Simulation summary

Calculations on the ligand transfer F* + AlCl(CH3)2 → CH3* + AlFCl(CH3), which hands CH3 to a top Ga atom (originally bonded to 3 F and 2 O; already with 1 CH3 in place of as many F) on surface-fluorinated β-Ga2O3(010), 11.6 F nm⁻² (1.37 nm² cell) with rev-vdW-DF2//r2SCAN+rVV10 (remark: not checked against measurements; the surface is metastable, as it has a lower form) yield an adsorption energy before reaction (negative if bound) of -1.69 eV and a reaction energy (from the separated reactants to the adsorbed products, before desorption) of -0.57 eV.